DFT results

When the Al_Ga–O_i center in IGZO (InGaZnO4) (P2/m) (Ga and Zn ordered in rows, charge +2) is calculated with r2SCAN meta-GGA, the Bader charge of Zn (one atom 3.1 Å from the defect's centre) is 1.33 e, the Bader charge of Zn (one atom 3.2 Å from the defect's centre) is 1.33 e, the Bader charge of In (one atom 3.2 Å from the defect's centre) is 1.94 e, the Bader charge of O (one atom 3.3 Å from the defect's centre) is -1.29 e, the Bader charge of O (one atom 3.4 Å from the defect's centre) is -1.26 e and the Bader charge of In (one atom 3.4 Å from the defect's centre) is 1.95 e.

When subsurface N_i in W(110) (1.8 N atoms/nm², most stable site 2.15 to 4.3 Å deep) is calculated with BEEF-vdW on rescaled rev-vdW-DF2 geometries (remark: the same calculation in rev-vdW-DF2 missed its lab check on pure metals), the absorption energy (N taken from gaseous NH3 minus 3/2 H2, negative if exothermic) is 2.31 eV and the energy relative to N on the surface is 3.32 eV.

We ran r²SCAN + a Boltzmann size-effect model on TiB (Pnma) ((111) top surface, current in that plane and perpendicular to [01-1], single crystal with fully diffuse surfaces) (remark: not checked against measurements; its bulk resistivity comes from a calculation that missed its lab check) and found that its thin-film resistivity at 295 K (5 nm thick) is 43.7 μΩ cm, its thin-film resistivity at 295 K (10 nm thick) is 33.7 μΩ cm and its thin-film resistivity at 295 K (20 nm thick) is 28.6 μΩ cm.

When a free pair of neutral iron and gallium atoms (lowest electronic state found, head-on collision, by centre-of-mass energy) is calculated with scalar-relativistic ωB97M-V (remark: not checked against measurements), the distance of closest approach (at 1 eV) is 1.862 Å, the distance of closest approach (at 3 eV) is 1.721 Å, the distance of closest approach (at 10 eV) is 1.489 Å, the distance of closest approach (at 30 eV) is 1.250 Å, the distance of closest approach (at 100 eV) is 0.987 Å and the distance of closest approach (at 300 eV) is 0.759 Å.

When a single oxygen vacancy with an added NH unit near the amorphous SiO2/amorphous InGaZnO4 heterointerface (1.3 Å into the amorphous InGaZnO4 from interface 1) is calculated with r2SCAN meta-GGA (remark: one site in one model; this method missed its lab check), the N-H bond length (charge state 0) is 1.015 Å, the harmonic N-H stretch wavenumber (charge state 0) is 3501 cm-1, the anharmonic N-H stretch wavenumber (charge state 0) is 3348 cm-1, the harmonic N-D stretch wavenumber (charge state 0) is 2558 cm-1 and the anharmonic N-D stretch wavenumber (charge state 0) is 2476 cm-1.

We ran HSE06 + Boltzmann transport with a constant mean free path on WAs2 (C2/m) (r2SCAN structure, axes b < c < a) (remark: the same calculation in r2SCAN missed its lab check; so anisotropic that a polycrystal's value can lie far from the mean) and found that its apparent carrier density from the size of the mean Hall coefficient at 295 K is 7.57 ×10²² cm⁻³ and its Hall mobility at 295 K per nm of mean free path is 0.283 cm²/(V s).

We ran PBEsol ΔSCF on HSE06 geometries on an Al atom (bonded to 1 F at 1.74 Å, 3 O at 1.76 to 2.09 Å and 1 Si at 2.40 Å; bonded to the added F; 2.2 Å into the amorphous Al2O3 from the interface) at an O vacancy with added F (charge -1; 1.1 Å into the amorphous Al2O3 from the interface) in a stack of a-Al2O3 on a-SiO2 (remark: atoms' shifts narrowly missed their lab check; one small model of the interface; atoms move off their sites; the frozen core made Al's shifts 12% off in test molecules) and found that its core-level Al 2p binding-energy shift (relative to the mean line inside the amorphous Al2O3 without the defect) is -1.26 eV, its initial-state part of the Al 2p shift (relative to the mean line inside the amorphous Al2O3 without the defect) is -1.03 eV and its final-state (screening) part of the Al 2p shift (relative to the mean line inside the amorphous Al2O3 without the defect) is -0.23 eV.

When (cyclopentadienyl)tris(dimethylamido)hafnium adsorbed on Ru(0001) with 1 ML of H in fcc hollow sites (1.01 nm² cell, gas at 10 Pa) is calculated with transition-state theory on optB88-vdW//r²SCAN+rVV10 (remark: not checked against measurements; a lower, reacted state exists; another reaction may be faster), the log10 of the equilibrium fractional coverage by the intact molecule, ignoring reactions (250 °C) is -5.2.

When the gas-phase reaction Si(CH3)3(OCH3) + SiH(NH2)3 → SiH(CH3)3 + Si(NH2)3(OCH3) (second reactant: a molecular model of a hydride on nitride; surface modeled: silicon nitride) is calculated with transition-state theory with Eckart tunneling on PW6B95-D3(BJ)//ωB97X-D3(BJ) (remark: not checked against measurements), the log10 of the rate constant in cm³ molecule⁻¹ s⁻¹ (100 °C, high-pressure limit) is -30.8, the log10 of the rate constant in cm³ molecule⁻¹ s⁻¹ (200 °C, high-pressure limit) is -27.7, the log10 of the rate constant in cm³ molecule⁻¹ s⁻¹ (300 °C, high-pressure limit) is -25.7 and the log10 of the rate constant in cm³ molecule⁻¹ s⁻¹ (400 °C, high-pressure limit) is -24.3.

When the reaction CH2CHC* → CHCHC* + H* on Si-terminated IrSi(011) (axes b < a < c) is calculated with rev-vdW-DF2 (remark: not checked against measurements), the reaction energy (each species adsorbed separately) is 0.21 eV.

We ran PBEsol on r²SCAN+rVV10 geometries on a free-standing (-101) film of 8 cation layers cut from monoclinic (P21/c) ZrO2 (with 3 NH3 taken up on each face per 35 Å² cell) (remark: not checked against measurements) and found that its surface energy (mean of both faces, relative to the crystal and free NH3 at 0 K) is 0.22 J/m², its energy relative to the bulk monoclinic (P21/c) phase and free NH3 at 0 K is 59.9 meV per cation and its energy change from the bare film (per NH3 taken up, negative if favorable) is -0.828 eV.

We ran r²SCAN on r²SCAN+rVV10 geometries on a surface O atom (bonded to Ir, and to C of the adsorbate; 0.8 Å above the adsorbate-free surface's top heavy atom) beside reacted acetic acid (split into C2H3O (on Ir and O) and OH (on Ir)) on Ir(111) with one fcc-bound O atom per four top-layer Ir atoms (2×2 periodicity) (coverage 0.98 per nm²) (remark: other products may be lower) and found that its Bader charge of O (ground state) is -1.11 e and its Bader charge of O (with the core hole, counting its charge) is -0.71 e.

When a surface Hf atom (bonded to 6 O, and to N of the adsorbate; 1.5 Å below the adsorbate-free surface's top heavy atom) beside intact adsorbed NEt3 on hydroxylated monoclinic HfO2(-111), with 2.3 terminal OH and 2.3 bridging OH per nm² (coverage 0.76 per nm²) is calculated with r²SCAN ΔSCF on r²SCAN+rVV10 geometries (remark: its lab check passed, but had no case like this; its calibration, in a metal, may not carry over; less sure for a transition metal in a compound), the core-level Hf 4f7/2 binding energy (from the vacuum level of the adsorbate-free surface, calibrated to one measured line) is 21.55 eV.

We ran RPBE//rev-vdW-DF2 on the scission of surface-bound PtI into adsorbed Pt and I on the Si-terminated (011) plane of PtSi (Miller indices referred to axes with b < a < c) (remark: this method puts whole depositions too far uphill) and found that its reaction energy (each species adsorbed separately) is 0.50 eV.

When the gas-phase reaction Ir(allyl)(CO)3 → Ir(CO)3 + allyl is calculated with a collision-limit estimate on ωB97M-V//PBE0-D3(BJ) (remark: not checked against measurements), the log10 of an upper bound on the high-pressure rate constant in s⁻¹ (200 °C) is -10.1, the log10 of an upper bound on the high-pressure rate constant in s⁻¹ (300 °C) is -4.8 and the log10 of an upper bound on the high-pressure rate constant in s⁻¹ (400 °C) is -1.1.

When polar orthorhombic (Pca21) HfO2 with Nd on 12.5% of the cation sites and compensating vacancies on 3.12% of the O sites (stress-free, one quasi-random Hf28Nd4O62 cell, single domain, axis 1 the long one and 3 along the polarization as counted from fluorite) is calculated with r2SCAN meta-GGA (remark: not checked against measurements; the polar phase is strongly distorted), the piezoelectric constant e33 is -0.45 C/m², the piezoelectric constant e31 is -0.52 C/m², the piezoelectric constant e32 is -0.65 C/m², the piezoelectric constant e15 is 0.12 C/m² and the piezoelectric constant e24 is 0.67 C/m².